First-principles data

* m-hafnia, As(O), threefold O site, charge -1, As relaxed off the site, no free-carrier scattering, 1e20 defects/cm³, averaged over directions: HSE06 (partly with r²SCAN force constants) + T-matrix and Boltzmann transport (remark: the same calculation in r2SCAN missed its lab check on dopants that give free carriers; the defect's scattering is probably a little low; the host's anharmonic force constants fit less well than usual) lattice thermal conductivity at 300 K (free paths limited by boundaries to 20 nm) 4.30 W/(m K), lattice thermal conductivity at 300 K (free paths limited by boundaries to 100 nm) 6.11 W/(m K), lattice thermal conductivity at 300 K (free paths limited by boundaries to 1000 nm) 8.27 W/(m K)
* reaction Ru(C6H6)(chd)* + O* → Ru(C6H6)* + cyclo[CH(O)CH2CH2CHCHCH]* on Ru(0001) precovered with 5.0 O per nm², 1.59 nm² cell, chd: 1,3-cyclohexadiene: r²SCAN+rVV10//rev-vdW-DF2 (remark: the same calculation in rev-vdW-DF2 missed its lab check on clean surfaces' barriers; only an estimate, as no saddle converged) activation barrier from the separately adsorbed reactants 4.77 eV
* substitutional Ti at the Al site in amorphous Al2O3 between two Mo(110) electrodes, 2.6 Å from the electrode's outer plane at interface 1, at a site bonded to 4 O, 8.9×10¹³ per cm²: LAK (remark: one site in one model) number of Bader electrons that the electrode gains from the defect 0.42, Bader charge of the Ti atom 2.09 e
* diamond cubic Si (Fd-3m), Se on Si's site, charge +1, spin 1/2, about Td symmetry, nucleus: Si with 3 Si at 2.34 Å and 1 Se at 2.53 Å, with the most spin, mean of 4 alike: PBEsol on HSE06 geometries (remark: the isotropic part lacks core polarization) isotropic ²⁹Si hyperfine coupling a -16.1 MHz, axial ²⁹Si hyperfine coupling b (A∥ = a + 2b) -10.5 MHz
* bare C54-TiSi2(001), reaction MoCl5 → MoCl4* + Cl* at a full inhibitor layer of butanethiol (bound by BuSH → C4H9S* + H*; 5.1 per nm²), less one molecule per cell,, 1.57 nm² cell, gas at 10 Pa: transition-state theory on optB88-vdW//r²SCAN+rVV10 (remark: not checked against measurements; no saddle was found; the product can fall back, so it assumes a further step that takes 1 s; the products lie above the transition state; the slab has a lower form; with estimated vibrations) log10 of the net rate per site in s⁻¹, ignoring competing reactions (250 °C) -9.4, log10 of the net rate per site in s⁻¹, ignoring competing reactions (400 °C) -7.7, log10 of the net rate per site in s⁻¹, ignoring competing reactions (550 °C) -8.6
* bare W(110) slab, C atom (in CH3; bonded to 3 H, and to 3 W of the surface; one of 2 alike) of reacted HfCp2Me2 (split into C10H10Hf (on W) and 2 × CH3 (on W)), coverage 0.88 per nm²: r²SCAN+rVV10 (remark: other products may be lower) shortest bond length C-H 1.10 Å, longest bond length C-H 1.17 Å, shortest bond length C-W (to the surface) 2.24 Å, longest bond length C-W (to the surface) 2.46 Å, height above the adsorbate-free surface's top heavy atom 1.7 Å
* O interstitial in 5:1:3 (In:Ga:Zn) amorphous In-Ga-Zn oxide, mean over sites, Fermi level at the conduction band minimum, against ½O2: HISS (remark: a learned potential made the glass; not checked against measurements, and a related check on crystals missed) formation energy (charge 0) 0.78 eV, formation energy (charge -2) -1.45 eV
* anatase TiO2 co-doped with 2 Al and 2 Sb on Ti sites per 8 formula units, lowest arrangement found, stress-free, space group C2/m, the ideal anatase cell's axes a ≤ b: PBEsol on r²SCAN+rVV10 geometries (remark: not checked against measurements) mean Born effective charge of Ti along a 6.26 e, mean Born effective charge of Ti along b 6.32 e, mean Born effective charge of Ti along c 4.60 e, mean Born effective charge of Al along a 3.27 e, mean Born effective charge of Al along b 3.41 e, mean Born effective charge of Al along c 3.56 e